Simulation summary

amorphous Ga-Zn oxide (Ga:Zn = 1:1), 10 O atoms (those within 4 Å of the defect) at interstitial H (charge -1; as H on metal; nearest metals Zn at 1.6 Å, Ga at 2.1 Å, Ga at 2.4 Å, Zn at 3.0 Å and Zn at 3.1 Å)
functional: r²SCAN
remark: not checked against measurements; a learned potential made the glass; usually not the lowest form at this charge; without the cell's charged background, about 0.2 eV higher per unit of positive charge
average initial-state O 1s core-level binding energy shift relative to the same atoms in the defect-free structure: -0.17 eV